Calculated properties

## GaZnFeCr [No. 99]
SevenNet-0 (machine-learned potential) results
shear modulus (VRH average): 44.05 GPa
VRH-averaged elastic modulus E: 118.5 GPa
elastic stiffness constant C11: 162.4 GPa
elastic stiffness constant C12: 125.6 GPa
elastic stiffness constant C13: 106.4 GPa
elastic stiffness constant C33: 150.1 GPa

## Os2RbS6 [No. 227]
MACE-MPA-0 (machine-learned potential) results
shear modulus (VRH average): 25.23 GPa
VRH-averaged elastic modulus E: 66.66 GPa
elastic stiffness constant C11: 89.72 GPa
elastic stiffness constant C12: 48.41 GPa
elastic stiffness constant C44: 28.83 GPa
isotropic Poisson ratio (VRH): 0.321

## NbLu3O7 [No. 63]
MACE-MPA-0+D3(BJ) (machine-learned potential) results
shear modulus (VRH average): 78.05 GPa
VRH-averaged elastic modulus E: 202.2 GPa

## AlBNAs [No. 187]
PBE+D3(BJ) results
shear modulus (VRH average): 46.06 GPa
VRH-averaged elastic modulus E: 116.1 GPa
elastic stiffness constant C11: 400.7 GPa
elastic stiffness constant C12: 144.6 GPa
elastic stiffness constant C13: 5.15 GPa